Calculations on an O atom (bonded to 3 In and 1 Zn; 3.84 Å from the defect) at interstitial H (charge +1; as a hydroxyl; nearest metals Ga at 2.4 Å, In at 2.6 Å, Zn at 2.9 Å, In at 3.1 Å and In at 3.2 Å) in a-InGaZnO (In:Ga:Zn = 5:1:6) with r²SCAN (remark: such values missed their lab check; a learned potential made the glass) yield a ¹⁷O quadrupole coupling constant (C_Q) of -3.22 MHz and a quadrupole asymmetry parameter η of 0.86.
With PBEsol on HSE06 geometries, we obtain for In on P's site in zinc-blende InP in F-43m (charge 0, spin 1, about C3v symmetry, nucleus: In with 4 P at 2.54 to 2.56 Å, 6.56 Å from the atom with the most spin, mean of 3 alike) (remark: the isotropic part lacks core polarization) a ¹¹⁵In isotropic hyperfine constant of 18.6 MHz and an anisotropic ¹¹⁵In hyperfine interaction constant b (A∥ = a + 2b) of 2.21 MHz.
With rev-vdW-DF2, we obtain for SiHCl₃* dissociation to SiCl₃* and H* on the Co/Si-terminated CoSi(100) surface at a preadsorbed Cl coverage of 8.5 nm⁻² (simulation cell of 1.17 nm² in the surface plane) (remark: this method missed its lab check on clean surfaces' barriers; the layer rearranges into a higher form than its reference, and a lower one may exist; any barrier to entering the layer is left out) a transition-state energy referenced to the vapour-phase reactant of 1.56 eV.
Calculations on an O atom (bonded to 4 Zn at 1.95 to 2.07 Å) in amorphous gallium zinc oxide with an atomic Ga:Zn ratio of 1:5 (defect-free quenched configuration #6) with LAK on r2SCAN geometries (remark: such values missed their lab check; a learned potential made the glass) yield a ¹⁷O quadrupole coupling constant (C_Q) of -1.66 MHz.